Simulation summary

## Sc4Ir2PdZn [R-3m]
r²SCAN results
calculated band gap Eg: 0.0 eV

## tetragonal YBi(AsO4)2 [I-4m2]
HSE06 results
calculated band gap Eg: 4.7 eV

## triclinic sodium dimolybdate [P-1]
HSE06 results
calculated band gap Eg: 5.3 eV

## orthorhombic CsMnScSe3 [Cmcm]
HSE06 results
calculated band gap Eg: 2.6 eV

## triclinic C17H10F4N2 [P-1]
HSE06 results
calculated band gap Eg: 2.9 eV

## pentlandite nonacobalt octasulfide
HSE06 results
calculated band gap Eg: 0.0 eV
measured: band gap = 0 eV (metallic, no gap)

## monoclinic KTlSiSeS2 [C2/m]
HSE06 results
calculated band gap Eg: 2.7 eV

## monoclinic Ca2Pt2Al3Sn [Cm]
r²SCAN results
calculated band gap Eg: 0.0 eV

## monoclinic ordered FeAs1.5P0.5 [Pm]
HSE06 results
calculated band gap Eg: 1.2 eV

## monoclinic Eu3ReO6 [P21/c]
r²SCAN results
calculated band gap Eg: 0.0 eV

## monoclinic Y2Te [C2/m]
HSE06 results
calculated band gap Eg: 0.0 eV

## monoclinic Ni6(P3O10)(P2O7)2 [P21/m]
HSE06 results
calculated band gap Eg: 0.0 eV

## TlBeF3 [Pnma]
HSE06 results
calculated band gap Eg: 5.8 eV

## orthorhombic BaGd2O4 [Pnma]
HSE06 results
calculated band gap Eg: 4.7 eV

## tetragonal CaTiPd2 [P4/mmm]
r²SCAN results
calculated band gap Eg: 0.0 eV

## LiZnGaF6 [P42nm]
HSE06 results
calculated band gap Eg: 7.5 eV